DFT results

Task: estimate the HSE06+D3(BJ) result for BSeF [P3m1, no. 156] (remark: doubtful).
Answer: average electron effective mass 0.38 m_0